Simulation summary

DFT-PBEsol gives MgPd2Sn2 [P-3m1] a resistivity at 300 K of a square wire 8 nm wide of 21.9 μΩ cm.
r2SCAN+rVV10 gives hexagonal SrMg2N2 [P6_3/mmc, hexagonal] a density of 3.84 g/cm³, an energy above competing phases of 11 meV/atom and a cohesive energy of 3.95 eV/atom.
DFT-PBE predicts that Sr2GaTaN4 [I-4] has a theoretical least direct gap of 2.57 eV.
r2SCAN, from the Fermi surface predicts that rhombohedral CsZnGa6 [R-3m, rhombohedral] has a mean plasma frequency of 2.84 eV.